DFT results

When NbV3C4 in Pm-3m is calculated with DFT (LDA), the density of states within about 0.2 eV of the Fermi level is 0.528 states/eV per atom. When NbRuMo₂ intermetallic in #44 is calculated with WC, the density of states within about 0.2 eV of the Fermi level is 0.980 states/eV per atom and the mean Fermi velocity is 3.804 10⁵ m/s. In the lab, unstrained Co2MnGa (L21, Fm-3m) shows an ordered moment of 3 μB (for Mn). We ran LAK on Heusler Co2MnGa in Fm-3m (+3% uniaxial strain along [111]) and found that its density of states within about 0.2 eV of the Fermi level is 0.934 states/eV per atom, its mean Fermi velocity is 2.801 10⁵ m/s, its spin polarisation near the Fermi level is -52.73 % and its largest spin moment on one atom is 3.200 μB. When SrYZn₂Ga₂ intermetallic in #164 is calculated with DFT (LDA), the density of states within about 0.2 eV of the Fermi level is 0.378 states/eV per atom.